DFT results

At the LAK on r2SCAN geometries level, a Zn atom (bonded to 5 O; 3.78 Å from the defect) at an O vacancy holding one H (charge +1; as H on metal; the missing O was bonded to 1 In and 2 Ga; nearest metals Ga at 1.9 Å, In at 2.1 Å, Ga at 2.4 Å, Zn at 2.8 Å and In at 3.6 Å) in amorphous In-Ga-Zn oxide (In:Ga:Zn = 1:2:1) (remark: such values missed their lab check; a learned potential made the glass; the sign means little, as η is near 1) shows a quadrupole coupling C_Q of ⁶⁷Zn of -10.4 MHz.

According to r2SCAN, a Zn atom (bonded to 4 O; to 5 O without the defect; 2.85 Å from the defect) at interstitial H (charge -1; as a hydroxyl; nearest metals Zn at 2.5 Å, In at 2.6 Å, Zn at 2.9 Å, In at 2.9 Å and Zn at 3.4 Å) in a-In–Ga–Zn–O with cation ratio In:Ga:Zn = 1:1:4 (remark: such values missed their lab check; a learned potential made the glass; metals trap two of the electrons, and in HSE06 such forms are almost never as stable as charge +1; includes a lasting rearrangement of the glass) has a quadrupole coupling C_Q of ⁶⁷Zn of -32.8 MHz and a field-gradient asymmetry η of 0.55.

According to HSE06 on r2SCAN geometries, a Zn atom (bonded to 4 O at 1.89 to 2.08 Å) (the higher in coupling of 2 such) in a-In-Zn-O (cation ratio In:Zn = 1:3) (sample 6, generated by quenching, no defect introduced) (remark: such values missed their lab check; a learned potential made the glass; the sign means little, as η is near 1) has a quadrupole coupling C_Q of ⁶⁷Zn of -19.0 MHz.

At the r2SCAN level, a Zn atom (bonded to 5 O; 3.39 Å from the defect) at an O vacancy holding one H (charge -1; as H on metal; the missing O was bonded to 1 In, 1 Ga and 1 Zn; nearest metals Ga at 1.5 Å, Zn at 1.9 Å, In at 2.0 Å, Zn at 3.4 Å and Zn at 3.7 Å) in a-In–Ga–Zn–O with cation ratio In:Ga:Zn = 2:1:2 (remark: such values missed their lab check; a learned potential made the glass; it may ionize in a larger cell; metals trap two of the electrons, and in HSE06 such forms are almost never as stable as charge +1; the sign means little, as η is near 1) shows a quadrupole coupling C_Q of ⁶⁷Zn of -15.5 MHz and a field-gradient asymmetry η of 0.97.

According to r2SCAN, a Zn atom (bonded to 4 O; 2.60 Å from the defect) at interstitial H (charge -1; as a hydroxyl; nearest metals Zn at 2.5 Å, Zn at 2.6 Å, Zn at 2.6 Å, In at 2.7 Å and In at 2.8 Å) in amorphous In-Zn oxide (In:Zn = 2:1) (remark: such values missed their lab check; a learned potential made the glass; it may ionize in a larger cell; metals trap two of the electrons, and in HSE06 such forms are almost never as stable as charge +1) has a quadrupole coupling C_Q of ⁶⁷Zn of 19.4 MHz and a field-gradient asymmetry η of 0.52.

According to HSE06 on r2SCAN geometries, a Zn atom (bonded to 4 O; 2.81 Å from the defect) at an O vacancy (charge +2; the missing O was bonded to 2 Ga; nearest metals Ga at 1.6 Å, Ga at 2.7 Å, Zn at 2.8 Å, Ga at 3.1 Å and In at 3.5 Å) in a-In–Ga–Zn–O with cation ratio In:Ga:Zn = 1:3:2 (remark: such values missed their lab check; a learned potential made the glass; includes a lasting rearrangement of the glass) has a quadrupole coupling C_Q of ⁶⁷Zn of 24.7 MHz.

At the LAK on r2SCAN geometries level, a Zn atom (bonded to 4 O; 3.50 Å from the defect) at an O vacancy holding one H (charge -1; as H on metal; the missing O was bonded to 4 Zn; nearest metals Zn at 1.7 Å, Zn at 1.8 Å, Zn at 1.9 Å, Zn at 2.1 Å and Zn at 3.2 Å) in a-In-Zn-O (cation ratio In:Zn = 1:5) (remark: such values missed their lab check; a learned potential made the glass; it may ionize in a larger cell; metals trap two of the electrons, and in HSE06 such forms are almost never as stable as charge +1; the sign means little, as η is near 1) shows a quadrupole coupling C_Q of ⁶⁷Zn of 12.9 MHz.

According to LAK on r2SCAN geometries, a Zn atom (bonded to 5 O; 3.98 Å from the defect) at an O vacancy (charge 0; the missing O was bonded to 2 In and 2 Zn; nearest metals Zn at 1.5 Å, In at 1.9 Å, In at 2.0 Å, Zn at 2.9 Å and Zn at 3.5 Å) in a-In–Ga–Zn–O with cation ratio In:Ga:Zn = 5:1:3 (remark: such values missed their lab check; a learned potential made the glass; the structure isn't a minimum in HSE06) has a quadrupole coupling C_Q of ⁶⁷Zn of -16.7 MHz.

According to HSE06 on r2SCAN geometries, a Zn atom (bonded to 4 O; 2.53 Å from the defect) at interstitial H (charge +1; as a hydroxyl; nearest metals Ga at 2.4 Å, Zn at 2.4 Å, Zn at 2.5 Å, Zn at 2.9 Å and Zn at 3.0 Å) in a-Ga-Zn-O (cation ratio Ga:Zn = 1:2) (remark: such values missed their lab check; a learned potential made the glass; includes a lasting rearrangement of the glass) has a quadrupole coupling C_Q of ⁶⁷Zn of 23.6 MHz.

At the r2SCAN level, a Zn atom (bonded to 4 O; 2.57 Å from the defect) at an O vacancy (charge +2; the missing O was bonded to 2 In and 1 Zn; nearest metals Zn at 2.4 Å, Zn at 2.6 Å, In at 2.7 Å, In at 3.0 Å and In at 3.1 Å) in a-In–Ga–Zn–O with cation ratio In:Ga:Zn = 2:1:3 (remark: such values missed their lab check; a learned potential made the glass) shows a quadrupole coupling C_Q of ⁶⁷Zn of 17.2 MHz and a field-gradient asymmetry η of 0.22.

At the LAK on r2SCAN geometries level, a Zn atom (bonded to 4 O; 3.91 Å from the defect) at interstitial H (charge +1; as a hydroxyl; nearest metals Zn at 2.3 Å, Zn at 2.4 Å, Zn at 2.4 Å, Ga at 2.6 Å and Zn at 3.1 Å) in a-Ga-Zn-O (cation ratio Ga:Zn = 1:5) (remark: such values missed their lab check; a learned potential made the glass; includes a lasting rearrangement of the glass) shows a quadrupole coupling C_Q of ⁶⁷Zn of -36.4 MHz.

At the HSE06 on r2SCAN geometries level, a Zn atom (bonded to 4 O; 3.51 Å from the defect) at an O vacancy holding two H (charge +2; as one H on metal and a hydroxyl; the missing O was bonded to 2 Ga and 2 Zn; nearest metals Ga at 1.7 Å, Ga at 2.3 Å, Zn at 2.4 Å, Zn at 2.5 Å and Ga at 3.5 Å) in a-Ga-Zn-O (cation ratio Ga:Zn = 2:1) (remark: such values missed their lab check; a learned potential made the glass) shows a quadrupole coupling C_Q of ⁶⁷Zn of -12.4 MHz.

According to HSE06 on r2SCAN geometries, a Zn atom (bonded to 4 O at 1.95 to 2.02 Å) in amorphous In-Ga-Zn oxide (In:Ga:Zn = 5:1:6) (defect-free, quenched sample 7) (remark: such values missed their lab check; a learned potential made the glass) has a quadrupole coupling C_Q of ⁶⁷Zn of -14.3 MHz.

At the HSE06 on r2SCAN geometries level, a Zn atom (bonded to 4 O; 3.46 Å from the defect) at an O vacancy (charge 0; the missing O was bonded to 3 Ga; nearest metals Ga at 1.5 Å, Ga at 1.6 Å, Ga at 2.6 Å, Ga at 3.5 Å and Zn at 3.5 Å) in a-In–Ga–Zn–O with cation ratio In:Ga:Zn = 1:4:1 (remark: such values missed their lab check; a learned potential made the glass) shows a quadrupole coupling C_Q of ⁶⁷Zn of 38.4 MHz.

At the HSE06 on r2SCAN geometries level, a Zn atom (bonded to 5 O at 1.93 to 2.31 Å) in amorphous In-Zn oxide (In:Zn = 1:2) (defect-free, quenched sample 4) (remark: such values missed their lab check; a learned potential made the glass) shows a quadrupole coupling C_Q of ⁶⁷Zn of -17.5 MHz.

At the HSE06 on r2SCAN geometries level, a Zn atom (bonded to 4 O at 1.88 to 2.11 Å) in amorphous Ga-Zn oxide (Ga:Zn = 1:1) (defect-free, quenched sample 5) (remark: such values missed their lab check; a learned potential made the glass) shows a quadrupole coupling C_Q of ⁶⁷Zn of 22.6 MHz.

According to r2SCAN, a Zn atom (bonded to 4 O; 3.76 Å from the defect) at an O vacancy with one H 2.1 Å away (charge -1; as H on metal; the missing O was bonded to 3 Ga; the metals nearest to the vacant site are Ga at 1.5 Å, Ga at 1.7 Å, Ga at 2.5 Å, Ga at 3.5 Å and Zn at 3.5 Å) in a-Ga-Zn-O (cation ratio Ga:Zn = 5:1) (remark: such values missed their lab check; a learned potential made the glass; metals trap two of the electrons) has a quadrupole coupling C_Q of ⁶⁷Zn of 28.3 MHz and a field-gradient asymmetry η of 0.66.

At the r2SCAN level, a Zn atom (bonded to 4 O; 3.64 Å from the defect) at an O vacancy holding one H (charge -1; as H on metal; the missing O was bonded to 1 In and 2 Zn; nearest metals Zn at 1.7 Å, Zn at 1.9 Å, In at 2.1 Å, Zn at 3.3 Å and Zn at 3.5 Å) in amorphous In-Zn oxide (In:Zn = 1:1) (remark: such values missed their lab check; a learned potential made the glass; it may ionize in a larger cell; metals trap two of the electrons, and in HSE06 such forms are almost never as stable as charge +1; the sign means little, as η is near 1) shows a quadrupole coupling C_Q of ⁶⁷Zn of -20.3 MHz and a field-gradient asymmetry η of 0.94.

According to r2SCAN, a Zn atom (bonded to 4 O at 1.94 to 2.03 Å) in a-In–Ga–Zn–O with cation ratio In:Ga:Zn = 1:3:6 (sample 8, generated by quenching, no defect introduced) (remark: such values missed their lab check; a learned potential made the glass) has a quadrupole coupling C_Q of ⁶⁷Zn of 20.1 MHz and a field-gradient asymmetry η of 0.60.

At the HSE06 on r2SCAN geometries level, a Zn atom (bonded to 4 O; 3.37 Å from the defect) at an O vacancy holding one H (charge +1; as H on metal; the missing O was bonded to 3 In and 1 Zn; nearest metals In at 2.0 Å, Zn at 2.0 Å, In at 2.3 Å, In at 2.4 Å and Ga at 3.2 Å) in amorphous In-Ga-Zn oxide (In:Ga:Zn = 2:1:1) (remark: such values missed their lab check; a learned potential made the glass) shows a quadrupole coupling C_Q of ⁶⁷Zn of -30.6 MHz.